{"compound": "Tm6Ni2Sn", "space_group": "Immm, no. 71", "method": "DFT (r2SCAN)", "imaginary part of the interband dielectric function at 3 eV": 13, "imaginary part of the interband dielectric function at 5 eV": 6.1}
{"compound": "Mo2NiPt", "space_group": "Pmmn, no. 59", "method": "DFT (r2SCAN)", "imaginary part of the interband dielectric function at 3 eV": 30, "imaginary part of the interband dielectric function at 5 eV": 11}